| Compound | Symmetry | System | Functional | Result |
|---|---|---|---|---|
| CaFe2O4-type BaLa$_{2}$O$_{4}$ | - | element: Ba | r²SCAN, harmonic | one-dimensional root-mean-square displacement of barium at 298 K from r2SCAN 0.095 Å |
| CuScS2 | P3m1 | - | r²SCAN+D4 | electron density-of-states effective mass 2.17 m0; smallest splitting between the lowest and next conduction bands near the conduction band minimum 1.52 eV; lightest principal electron mass 0.79 m0; maximum directional electron effective mass 0.95 m0; CB to CB+1 separation ΔE at the CBM k-point 1.72 eV; DOS effective mass m$_{d}$* for holes 1.27 m0 |